| crystal | symmetry | system | method | remark | result |
|---|---|---|---|---|---|
| Ni2Se3 | No. 166 | on the lattice of Pd2Se3 | DFT-HSE06 | - | mean density of states in a window of roughly ±0.2 eV centred on EF 0.565 states/eV per atom |
| Se6Ta3W | No. 146 | - | TM | doubtful: the average over energy may be far from the value at the Fermi level itself, and can even change the other way | mean density of states in a window of roughly ±0.2 eV centred on EF 0.604 states/eV per atom |
| PtTaW2 | No. 225 | - | DFT-HSE06 | - | mean density of states in a window of roughly ±0.2 eV centred on EF 0.812 states/eV per atom; mean Fermi velocity ⟨vF⟩ 3.836 10⁵ m/s |
| WFeNi6 | P4/mmm | - | DFT-r2SCAN | - | mean density of states in a window of roughly ±0.2 eV centred on EF 0.883 states/eV per atom; near-EF spin polarization -5.41 %; maximum local spin moment 3.279 μB |
| Au5CuIn2 | No. 25 | -1% biaxial strain in the (010) plane | DFT-PBEsol | doubtful: the k-mesh, or the interpolation on it, may be too coarse | mean density of states in a window of roughly ±0.2 eV centred on EF 0.332 states/eV per atom |
| C2N3Ti5 | No. 71 | +1.5% biaxial strain in the (001) plane | DFT-r2SCAN | - | mean density of states in a window of roughly ±0.2 eV centred on EF 0.349 states/eV per atom; strain energy per atom 8.283 meV atom⁻¹; mean in-plane stress (negative in compression) 8.988 GPa |
| IrNi4 | No. 139 | - | DFT-PBEsol | - | mean density of states in a window of roughly ±0.2 eV centred on EF 1.749 states/eV per atom; near-EF spin polarization -35.84 %; maximum local spin moment 0.581 μB; M_orb for the most magnetic atomic species 0.033 μB |
| ordered Zr0.5Ti0.5NiAuAl | No. 156 | - | MS-PBEl | - | mean density of states in a window of roughly ±0.2 eV centred on EF 0.499 states/eV per atom |
| Al3Nb2Ni | No. 166 | - | WC | - | mean density of states in a window of roughly ±0.2 eV centred on EF 0.612 states/eV per atom |
| Hf4CrFe3 | P4/mmm | - | WC | - | mean density of states in a window of roughly ±0.2 eV centred on EF 0.641 states/eV per atom; near-EF spin polarization -44.19 %; maximum local spin moment 1.380 μB |
| CuCo2Sn2 | Pmma | - | TASK | - | mean density of states in a window of roughly ±0.2 eV centred on EF 0.588 states/eV per atom; near-EF spin polarization -41.66 %; maximum local spin moment 1.033 μB |
| Pb2TeSe6 | P-31m | - | rev-vdW-DF2 | - | mean density of states in a window of roughly ±0.2 eV centred on EF 0.578 states/eV per atom |
| CoGe4Ni2Pd | No. 6 | on the lattice of CoPt2PdGe4 | DFT-PBEsol | - | mean density of states in a window of roughly ±0.2 eV centred on EF 0.419 states/eV per atom |
| Bi3S4 | No. 166 | - | optB88-vdW | - | mean density of states in a window of roughly ±0.2 eV centred on EF 0.355 states/eV per atom |
| Ba4I2PtSe | No. 10 | - | DFT-r2SCAN | - | mean density of states in a window of roughly ±0.2 eV centred on EF 0.646 states/eV per atom |
| FePtNi3 | Cmcm | - | DFT-r2SCAN | - | mean density of states in a window of roughly ±0.2 eV centred on EF 0.667 states/eV per atom; near-EF spin polarization -64.01 %; maximum local spin moment 3.156 μB |
| AgPtCuAl5 | P4mm | - | DFT-HSE06 | - | mean density of states in a window of roughly ±0.2 eV centred on EF 0.249 states/eV per atom |
| Al2C2MnV3 | No. 156 | - | SCAN+rVV10 | - | mean density of states in a window of roughly ±0.2 eV centred on EF 0.476 states/eV per atom; near-EF spin polarization -17.41 %; maximum local spin moment 2.451 μB |
| Al2Hf2Ni3Pd | No. 156 | - | LAK | - | mean density of states in a window of roughly ±0.2 eV centred on EF 0.542 states/eV per atom |
| ordered Hf0.5Zr0.5PtPd2 | No. 123 | +1.6% biaxial strain in the (110) plane, other dimensions held | AM05 | doubtful: the average over energy may be far from the value at the Fermi level itself, and can even change the other way | mean density of states in a window of roughly ±0.2 eV centred on EF 0.335 states/eV per atom |
| InNiY | No. 189 | - | DFT-PBEsol | - | mean density of states in a window of roughly ±0.2 eV centred on EF 0.799 states/eV per atom |
| CaLa2Mg3Pt4 | No. 21 | - | DFT-r2SCAN | - | mean density of states in a window of roughly ±0.2 eV centred on EF 0.506 states/eV per atom |
| blue gold (AuIn2) | - | -1.5% biaxial strain in the (110) plane | DFT (LDA) | - | mean density of states in a window of roughly ±0.2 eV centred on EF 0.333 states/eV per atom; mean Fermi velocity ⟨vF⟩ 11.47 10⁵ m/s; mean in-plane stress (negative in compression) -1.278 GPa |
| Ca3Pt4Y | No. 139 | +1.5% uniaxial strain along [001] | r2SCAN+D3(BJ) | - | mean density of states in a window of roughly ±0.2 eV centred on EF 0.301 states/eV per atom; strain energy per atom 1.391 meV atom⁻¹; uniaxial stress (tension positive) 1.420 GPa |